Computed values

- intermetallic YFePd6 (space group P4/mmm, No. 123), strontium substitutional on yttrium, 1 in every 4 substituted: HSE06 hybrid DFT density of states within about 0.4 eV of the Fermi level 0.439 states/eV per atom, spin polarisation near the Fermi level -30.96 %, net spin moment of the cell 17.9 μB, largest spin moment on one atom 3.926 μB
- zirconium tantalum carbide ZrTaC (space group P2/m, No. 10): HSEsol density of states within about 0.4 eV of the Fermi level 0.454 states/eV per atom, energy of mixing from Zr2C and Ta2C in the P-3m1 structure 47.25 meV/atom